Task: estimate the HSE06+D3 result for a 2D sheet of LiAlP₂S₆ (C2/c, No. 15) (number of layers: 1).
Answer: CBM depth below vacuum 3.19 eV

Q: What does HISS give for the (100) surface of Cu₂SiSe₃ (Cmc2₁, No. 36) (thickness t = 11.5 Å)?
A: The CBM depth below vacuum is 3.39 eV.

Task: estimate the DFT-PBEsol result for the (100) surface of RbICl (P1̄, No. 2) (thickness t = 13.7 Å).
Answer: CBM depth below vacuum 3.36 eV

Task: estimate the MS1 result for the (112̄0) surface of RbGaPH (P3m1, No. 156) (thickness t = 3.9 Å).
Answer: CBM depth below vacuum 1.20 eV

Q: What does DFT-HSE06 give for the (101̄0) surface of CsMnBr₃ (P6₃/mmc, No. 194) (thickness t = 6.5 Å) (remark: not the ground state)?
A: The CBM depth below vacuum is 1.84 eV.

Q: What does DFT-PBEsol give for the (110) surface of CdPo (F4̄3m, No. 216) (thickness t = 7.1 Å)?
A: The CBM depth below vacuum is 3.94 eV.

Task: estimate the DFT-r2SCAN result for the (010) surface of NbVO₅ (P2₁/m, No. 11) (thickness t = 3.7 Å).
Answer: CBM depth below vacuum 4.82 eV

Task: estimate the HISS result for the (112̄0) surface of MgZrO₃ (R3̄, No. 148) (thickness t = 5.3 Å).
Answer: CBM depth below vacuum 2.07 eV